First-principles data

Compound  Symmetry  System  Theory  Remark  Result
NiO₂F  C222₁  neutral oxygen self-interstitial, 32-atom host supercell, chemical potentials taken from the elemental phases  r2SCAN meta-GGA  doubtful: the cells may be in different spin or electronic states, so their differences needn't come from the stated change  formation energy -0.88 eV
Pb₄CdS₃Se₂(11-20) slab  R3m  t_film = 8.3 Å  DFT-LDA  doubtful: it includes the strain energy of another functional's geometry  surface energy 0.43 J/m2
Ti₂NbPd₈  P-1  copper replacing palladium (site 1 of 4), 1 out of 24  MACE-MPA-0 (machine-learned potential)  -  substitution energy 0.66 eV
Pt3Si  Pnma  Au substituting for Pt (10-fold site), 8.33% Au  HSE06 hybrid DFT  -  density of states within about 0.4 eV of the Fermi level 0.240 states/eV per atom